{"compound": "AgCuGaBS4", "space_group": "I-4", "method": "DD-RSH-CAM with spin-orbit coupling", "calculated band gap [eV]": 3.25}
{"compound": "MgScHfN3", "space_group": "Imm2", "method": "r2SCAN", "net moment [μB/atom]": 0.00}
{"compound": "claudetite II (arsenious oxide)", "method": "HSE06", "calculated least direct gap [eV]": 5.38, "calculated band gap with spin-orbit coupling [eV]": 5.14, "expt.": "band gap 4.0 eV (monoclinic)"}
{"compound": "Ta5AlC6", "space_group": "C2/m", "system": "(131) facet", "method": "r2SCAN", "work function [eV]": 3.58}
{"compound": "PdSn4", "space_group": "P3121", "system": "interstitial H", "method": "r2SCAN", "binding energy of one added H atom [eV]": -0.76, "volume that one added H atom takes up [Å³]": 7.2, "change of the cell's net moment with one H atom added [μB]": 0.00}
{"compound": "Y5Rh4Ge10", "space_group": "P4/mbm", "system": "(110) facet", "method": "r2SCAN", "surface energy [J/m2]": 1.29}
{"compound": "Ge7As6", "space_group": "C2/m", "method": "HSE06", "calculated band gap [eV]": 1.65}
{"compound": "SiN (silicon mononitride)", "space_group": "Pbca", "method": "HSE06", "calculated least direct gap [eV]": 3.40}
{"compound": "Ta7Al", "space_group": "Im-3m", "method": "PBEsol", "shear modulus [GPa]": 61, "Young's modulus [GPa]": 166}
{"compound": "Ga7P7H3Cl3", "space_group": "C2/m", "method": "r2SCAN+rVV10", "bulk modulus [GPa]": 34}
{"compound": "Be3Ge2SiAs6", "space_group": "I-42d", "method": "r2SCAN+rVV10", "density [g/cm³]": 4.66, "energy above competing phases [meV/atom]": 1, "cohesive energy [eV/atom]": 3.84}
{"compound": "CaLa3Ni4", "space_group": "P3m1", "method": "r2SCAN", "energy of formation [eV/atom]": -0.21}
{"compound": "Ag8InAl6TcF32", "space_group": "P-1", "system": "(221) facet", "method": "r2SCAN", "surface energy [J/m2]": 0.41}
{"compound": "Y2O3 (yttrium sesquioxide)", "space_group": "P42/nmc", "method": "r2SCAN", "shear modulus [GPa]": 53, "Young's modulus [GPa]": 139, "expt.": "Y2O3 (Ia-3): shear modulus 67 GPa; Y2O3 (cubic, Ia-3): Young's modulus 165 GPa (ceramic)"}
{"compound": "NaSiB3", "space_group": "R-3m", "method": "r2SCAN", "mean surface energy of the equilibrium shape [J/m²]": 1.67, "share of the equilibrium shape on its main form of face [%]": 31, "flatness of the equilibrium shape": 1.31, "elongation of the equilibrium shape": 1, "sphericity of the equilibrium shape": 0.93, "formation energy of a 5 nm particle [eV per atom]": 0.006}
{"compound": "BaNbF6", "space_group": "R-3m", "method": "HSE06", "calculated least direct gap [eV]": 2.37}